Calculated properties

With GGA-PBE, we obtain for ZrHf3N4 (Pm-3m) an electronic density of states near the Fermi level (within about 0.2 eV) of 0.318 states/eV per atom.